| Formula | Space group | Case | Theory | IP [eV] | experiment |
|---|---|---|---|---|---|
| Ga5P4As | Cm | (010) surface, 7.9 Å film | rev-vdW-DF2 | 5.32 | - |
| ZrGeO4 | I41/a | (001) surface, 5.3 Å film | vdW-DF-cx | 7.26 | - |
| 1T-platinum diselenide | - | 2D form, 1-layer | vdW-DF-cx | 5.76 | - |
| trigonal Al₄Bi₂PSb | P3m1 | (112̄0) face, film thickness 4.3 Å | r²SCAN | 5.36 | - |
| rhombohedral Al₂CS | R3m | (112̄0) face, film thickness 6.9 Å | GGA-PBE | 4.83 | - |
| monoclinic Ge₂SeSnTe₂ | Cm | (010) face, film thickness 10.4 Å | LDA | 4.70 | - |
| 4H-SnS2 | P63mc | sheet, 1 layer | LDA | 6.92 | SnS2 (P-3m1): ionisation energy 6.54 eV |
| orthorhombic Ge₅Si | Imm2 | (100) face, 6.1 Å thick hydrogen-passivated film | PBE0@PBE | 5.40 | - |
| Hg2Zn3S5 | R3m | (11-20) surface, 3.9 Å film | rev-vdW-DF2 | 5.95 | - |
| orthorhombic ordered Sc₀.₅In₀.₅N | Pmmn | (010) face, film thickness 4.5 Å | LDA | 4.38 | - |
| β-gallium(III) nitride | - | (110) face, film thickness 9.5 Å | PW91 | 5.84 | GaN (P63mc): ionisation energy 7.5 eV (p-type; sum of electron affinity and band gap) |
| InAl2Sb3 | Imm2 | (100) surface, 4.4 Å film | r²SCAN | 5.25 | - |
| HfO2 | P42/nmc | (100) surface, 3.6 Å film | PW91 | 6.08 | - |
| rhombohedral BiLi₂NbO₆ | R3̄ | (112̄0) face, film thickness 10.4 Å | HSE06@PBE | 8.40 | - |
| orthorhombic AlGa₂P₃ | Imm2 | (100) face, film thickness 7.7 Å | SCAN | 5.79 | - |
| diamond-cubic germanium | - | (110) face, 8.0 Å thick hydrogen-passivated film | GGA-PBEsol | 4.42 | - |
| orthorhombic Cd₃SeTe₂ | Imm2 | (010) face, film thickness 20.6 Å | HSE06@PBE | 5.75 | - |
| thallium(I) fluoride-II | - | 2D form, 1-layer | rev-vdW-DF2 | 5.93 | - |
| monoclinic yttrium niobate (YNbO₄) | P2/c | (001) face, film thickness 5.3 Å | PBE0@PBE | 8.84 | - |
| AlAsN2O | Cc | (010) surface, 8.7 Å film | HSE06@PBE | 7.29 | - |
| orthorhombic ordered Hf₀.₅Zr₀.₅O₂ | Pmmn | (010) face, film thickness 3.6 Å | GGA-PBEsol | 6.14 | - |
| monoclinic hafnium trisulfide (HfS₃) | P2₁/m | 2D form, 1-layer | PBE+D3(BJ) | 5.90 | - |
| gamma-CuBr | F-43m | (110) surface, 6.1 Å film | GGA-PBE | 5.21 | - |
| trigonal magnesium tin nitride (MgSnN₂) | P3m1 | (112̄0) face, film thickness 6.8 Å | rev-vdW-DF2 | 5.44 | - |